DFT results

Compound; System; Method; Result
first transition state in the aqueous oxidation of the Si-Ge bond of SiF3-Ge(SiH3)3 (a cluster model of SiGe) by peracetic acid; "3 further explicit waters, etchant at 1 mol/L, multistep oxidation; at this point: Si-O forms and H transfer"; ωB97M-V/SMD//B3LYP-D4; "Si-Ge Wiberg bond order (bond to the leaving group) 0.90; IAO partial charge of the central Si 1.69 e; charge of the departing Ge atom in the intrinsic atomic orbital basis -0.37 e; forming-bond Si–O Wiberg index 0.28"
the second transition state in the aqueous cleavage of the Si-Ge bond of Si(GeH3)(OH)F-GeH3 (a cluster model of SiGe) by OH⁻; "3 further explicit waters, etchant at 1 mol/L, associative path; at this point: Si-Ge breaks"; ωB97M-V/SMD//B3LYP-D4; "Si-Ge Wiberg bond order (bond to the leaving group) 0.26; IAO partial charge of the central Si 1.51 e; charge of the departing Ge atom in the intrinsic atomic orbital basis -0.33 e"